## Pb4SeS3 (space group Pm-3m)
GGA-PBEsol results
polycrystalline shear wave velocity: 1.997 km s⁻¹
Debye characteristic temperature from elastic data: 222.0 K